Simulation summary

| Compound | Symmetry | System | Theory | Remark | Result | observed |
|---|---|---|---|---|---|---|
| ordered PbZr0.5Ti0.5O3 | P4mm, #99 | - | r2SCAN+rVV10 | - | shear modulus 53 GPa; Young's modulus 139 GPa | PbZr0.5Ti0.5O3 (alloy): shear modulus 30 GPa (ceramic, sample possibly porous) |
| InAlS3 | P61 | - | r2SCAN+rVV10 | - | bulk modulus 36 GPa | - |
| ruthenium tetraphosphide (RuP4) | C2221, #20 | - | DFT-r2SCAN | - | formation energy -0.5 eV/atom | - |
| SrTa6O16 | Amm2, #38 | - | r2SCANh, of the electrons alone, at long wavelengths | - | birefringence 0.249; refractive index 2.162 | - |
| ordered ZnSe0.25S0.75 | I-42m, #121 | temperature: 900, bands: hse06, carriers: electrons, doping: 19 | strained cells' levels (r2SCAN, without spin-orbit coupling) | - | electrons' deformation potential 6.5 eV | - |
| inverse trirutile Cr2WO6 | P42/mnm | - | Boltzmann equation in r2SCAN+U | - | share of the lattice thermal conductivity that is tunnelling between modes in r2SCAN+U at 300 K 1.36 %; mean width of the phonons, as a share of their frequency, in r2SCAN+U at 300 K 0.8 % | - |
| Nb3Cu2 | I4/mmm | - | r2SCAN+rVV10 | - | volume 16 Å³/atom | - |
| Cu3Si2 | R-3m | - | DFT-r2SCAN | - | volume 12 Å³/atom | - |
| La5Sb4Te | Immm, #71 | - | r2SCAN+rVV10 | - | shear modulus 33 GPa; Young's modulus 84 GPa | - |
| TbCdSn | P63/mmc, #194 | - | DFT-r2SCAN | - | density 8.43 g/cm³; energy above competing phases 12 meV/atom; states at Fermi level 0.17 per eV per atom | - |
| PdTl2 | I4/mcm, #140 | (211) face | DFT-r2SCAN | - | surface energy 0.5 J/m2 | - |
| MoGe2 | Pnma | - | r2SCAN+rVV10 | - | plasma frequency along a 1.28 eV; plasma frequency along b 1.33 eV; plasma frequency along c 1.34 eV; highest plasma frequency of any direction 1.34 eV | - |
| CaCu2SiSe4 | I-42m, #121 | - | DFT-r2SCAN | - | density 4.61 g/cm³; energy above competing phases 64 meV/atom; cohesive energy 3.88 eV/atom | - |
| Ca3Fe2Re2O12 | P1, #1 | - | DFT-r2SCAN | without scattering by electrons or spins | lattice thermal conductivity along a at 300 K by the Boltzmann equation in r2SCAN 3.18 W/(m K); lattice thermal conductivity along b at 300 K by the Boltzmann equation in r2SCAN 2.99 W/(m K); lattice thermal conductivity along c at 300 K by the Boltzmann equation in r2SCAN 3.31 W/(m K); mean lattice thermal conductivity with one isotope of each element at 300 K by the Boltzmann equation in r2SCAN 3.17 W/(m K); lattice thermal conductivity in its best direction at 300 K by the Boltzmann equation in r2SCAN 3.34 W/(m K) | - |
| Zr2CN | R-3m, #166 | - | r2SCAN with the coupling to phonons | - | Sommerfeld coefficient γ in r2SCAN, with any correction for spin-orbit coupling 3.48 mJ/(mol K²) | - |
| Ca3Cu6Zn2 | Im-3m, #229 | - | DFT-r2SCAN | - | formation energy -0.1 eV/atom | - |
| ordered AgIn0.5Al0.5O2 | P-3m1, #164 | (11-20) face | DFT-r2SCAN | - | surface energy 0.8 J/m2 | - |
| Hf4ZrC4 | P-1, #2 | anion: C | DFT-r2SCAN | - | energy of hydrolysis to CH4 -2.61 eV per H₂O | - |
| K2Cd3SnP4 | Cm | (31-1) surface | DFT-r2SCAN | - | surface energy 0.4 J/m2 | - |
| grossular garnet Ca3Al2Si3O12 | - | (110) face | DFT-r2SCAN | - | ionization potential 6.0 eV | - |
| Hf2ZrN2 | R-3m, #166 | (01-18) face | DFT-r2SCAN | - | work function 2.8 eV | - |
| Ca3Ge3V2O12 garnet | - | - | DFT-r2SCAN | the magnetic order is undecided | magnetic moment 0.0 μB/atom | - |
| chalcopyrite MgSiP2 | I-42d | (110) surface | r2SCAN+rVV10 | - | surface energy 1.0 J/m2 | - |
| ordered Ag2Te0.5Se2.5 | I4/m, #87 | (231) face | r2SCAN+rVV10 | - | work function 5.2 eV | - |
| MgV3O7 | Pnma, #62 | temperature: 300, grain: 20 | Boltzmann equation in PET-OMat, on a structure that the potential relaxed and DFT didn't | without scattering by spins | lattice thermal conductivity along b at 300 K by the Boltzmann equation in a learned potential 4.28 W/(m K); lattice thermal conductivity along c at 300 K by the Boltzmann equation in a learned potential 3.30 W/(m K); mean lattice thermal conductivity in grains of 20 nm at 300 K by the Boltzmann equation in a learned potential 2.06 W/(m K) | - |
| Pd7Zn | Fm-3m, #225 | - | r2SCAN, from the optical spectrum | - | plasma energy of the free electrons 6.15 eV | - |
| Ti4NbC4 | I4/m, #87 | - | anisotropic Eliashberg theory in r2SCAN | - | superconducting temperature by anisotropic Eliashberg theory in r2SCAN 2.1 K | - |
| LaIr2As2 | P4/nmm, #129 | - | DFT-r2SCAN | - | formation energy -0.9 eV/atom | - |
| Cu13Al3 | Amm2 | - | r2SCAN, Reuss's bound at 300 K | - | Reuss bulk modulus at 300 K by r2SCAN 141.9 GPa | - |
| LaYMg6 | R-3m, #166 | - | DFT-r2SCAN | - | formation energy -0.1 eV/atom | - |
| BaBAsO5 | P3121 | - | perturbation theory (r2SCAN) | - | electronic permittivity, as AMSET was given it 2.9 | - |
| Sc8RuAg2 | C2/m | (20-1) surface | DFT-r2SCAN | - | work function 3.3 eV | - |